First-principles data

formula & symmetry & theory & result \\
\hline
ScMgKTe$_3$ & #11 & r2SCAN+rVV10 & K 3p orbital occupancy per atom 6.0; normalized first moment of the occupied K 3p projected density of states about the VBM -14.03 eV; Sc 3d orbital occupancy per atom 1.6; normalized first moment of the occupied Sc 3d projected density of states about the VBM -1.88 eV; Te 5s orbital occupancy per atom 1.8; normalized first moment of the occupied Te 5s projected density of states about the VBM -10.42 eV \\
Co$_2$La$_2$O$_3$Se$_2$ & #139 & r2SCAN & La 5d orbital occupancy per atom 1.2; normalized first moment of the occupied La 5d projected density of states about the VBM -3.56 eV; La 4f orbital occupancy per atom 0.2; normalized first moment of the occupied La 4f projected density of states about the VBM -2.66 eV; Co 3d orbital occupancy per atom 7.4; normalized first moment of the occupied Co 3d projected density of states about the VBM -2.55 eV \\
Y5S6 & C2/m & r2SCAN & Y 4d orbital occupancy per atom 2.0; S 3p orbital occupancy per atom 4.7; E$_F$-referenced center of mass of the occupied S 3p partial DOS -4.85 eV \\
Co$_4$MgSi$_6$ & #121 & r2SCAN & Co 3d orbital occupancy per atom 8.1; E$_F$-referenced center of mass of the occupied Co 3d partial DOS -2.62 eV; Si 3p orbital occupancy per atom 2.8; E$_F$-referenced center of mass of the occupied Si 3p partial DOS -4.51 eV \\
Ir$_6$Nb$_7$ & #166 & r2SCAN & Nb 4d orbital occupancy per atom 4.2; E$_F$-referenced center of mass of the occupied Nb 4d partial DOS -2.48 eV; Ir 5d orbital occupancy per atom 7.8; E$_F$-referenced center of mass of the occupied Ir 5d partial DOS -3.63 eV \\
Ac3Ru2O10 & C2/m & r2SCAN & O 2p orbital occupancy per atom 4.7; E$_F$-referenced center of mass of the occupied O 2p partial DOS -2.72 eV \\
C$_6$H$_{18}$Cl$_4$P$_2$Si & #14 & r2SCAN+rVV10 & Cl 3p orbital occupancy per atom 5.5; normalized first moment of the occupied Cl 3p projected density of states about the VBM -1.35 eV \\
LaAu2As2 & I4/mmm & r2SCAN & La 5d orbital occupancy per atom 2.1; E$_F$-referenced center of mass of the occupied La 5d partial DOS -2.98 eV; La 4f orbital occupancy per atom 0.2; E$_F$-referenced center of mass of the occupied La 4f partial DOS -1.63 eV; Au 5d orbital occupancy per atom 9.6; E$_F$-referenced center of mass of the occupied Au 5d partial DOS -4.74 eV \\